Computed values

TASK on r2SCAN+rVV10 geometries predicts that a shorted capacitor of wurtzite Al0.67Sc0.33N (0001) between Ti-ended TiN(111) electrodes (8 cation planes thick, ordered alloy with zigzag chains of the rarer cation, rock-salt TiN strained to fit the film, single domain, with 1/3 F added for each outermost cation at its top interface, polarized toward the top interface) (remark: not checked against measurements; the electrode is strained by up to 5.6%) has an internal electric field along the film normal (positive along the polarization) of 4.5 MV/cm.